crystal, case, theory, remark, result
a-InGaZnO (In:Ga:Zn = 2:1:1), "In atom (bonded to 6 O; 3.62 Å from the defect) at an O vacancy with one H 2.2 Å away (charge -1; as H on metal; the missing O was bonded to 1 In and 2 Ga; the metals nearest to the vacant site are Ga at 1.0 Å, Ga at 1.8 Å, In at 2.7 Å, In at 3.0 Å and Zn at 3.4 Å)", r2SCAN, "not checked against measurements; a learned potential made the glass; metals trap two of the electrons, and in HSE06 such forms are almost never as stable as charge +1; without the cell's charged background, about 0.2 eV higher per unit of positive charge; with the core hole its sign may differ", initial-state In 1s binding-energy shift (relative to its element's mean in the defect-free film) -0.03 eV; initial-state In 1s binding-energy shift (relative to the same atom without the defect) -0.04 eV
the gas-phase ligand exchange HfF4 + BBr3 → HfBrF3 + BBr2F, -, CCSD(T)//ωB97X-D3(BJ), "not checked against measurements; part of the path wasn't followed, so the barrier may be higher; its basis overbinds saddles with such heavy atoms, so the barrier is probably too low", "transition-state enthalpy at 298 K (relative to the separated reactants, singlet path) -12.0 kJ/mol"
interstitial O near the interface of Al2O3 on 4H-SiC(0001), "5.2 Å into the amorphous Al2O3 from interface 2, the C face, (000-1), of 4H-SiC against Al2O3, bonded to 2 Al at charge 0, bonded to 3 Al at charge -2", HSE06, one site in one model; this method missed its lab check, isotropic O-17 hyperfine coupling of the atom with the most spin (charge state -1) -69.2 MHz
a-InGaZnO (In:Ga:Zn = 3:2:1), "Zn atom (bonded to 5 O; 3.50 Å from the defect) at interstitial H (charge -1; as H on metal; nearest metals Ga at 1.7 Å, Zn at 1.7 Å, Ga at 2.4 Å, In at 2.9 Å and In at 2.9 Å)", LAK on r2SCAN geometries, such values missed their lab check; a learned potential made the glass; usually not the lowest form at this charge, quadrupole coupling C_Q of ⁶⁷Zn 4.7 MHz